Computed values

crystal & case & functional & d$_{avg}$ of the bonds involved in the stretching mode [Å] \\
\hline
dimerized Si(100)-(2×1) slab with one Si–OH and one Si–H bond per dimer (all Si–OH on the same side of the row) & band of the Si-H stretch of SiH bonded to three Si (4 modes per cell), 1.2 nm² surface cell & PBEsol & 1.507 \\
hydroxylated α-cristobalite SiO$_{2}$(101) (single silanols, 4.9 OH/nm²) & band of the O-H stretch of OH bonded to Hf (the 3rd highest in wavenumber of 3 such; one mode per cell) at the reacting site before the step Hf-O-H* + SiCl4 → Hf-O-SiCl3* + HCl (earlier: HfCl4 binds at O-H and loses Cl as HCl, then H2O replaces the grafted group's Cl with OH, releasing HCl (three times)), 1.6 nm² surface cell & PBEsol & 0.973 \\